First-principles data

Q: What does HSE give for a complex of a substitutional sulfur impurity at the oxygen site and an oxygen-site vacancy in zincite (ZnO) (charge +1, spin 1/2, about Cs symmetry, nucleus: Zn with 3 O at 1.91 to 1.94 Å, 3.51 Å from the atom with the most spin) (remark: this charge is never the stable one; the isotropic part lacks core polarization)?
A: The isotropic ⁶⁷Zn hyperfine coupling a is 13.8 MHz and the axial ⁶⁷Zn hyperfine coupling b (A∥ = a + 2b) is 2.42 MHz.